{"formula": "Li2BeH(NH2)3", "sg": "P1", "xc": "HSE06", "theoretical direct band gap [eV]": 5.69, "density [g/cm³]": 1.13}
{"formula": "kyanite (Al₂SiO₅)", "xc": "r2SCAN0", "theoretical direct band gap [eV]": 9.38, "density [g/cm³]": 3.74, "formation energy ΔEcp relative to the most competing phases [meV per atom]": -5, "measured": "band gap = 9.4 eV (kyanite, 300 K, normal-incidence specular reflectance), density = 3.6 g/cm³ (kyanite)"}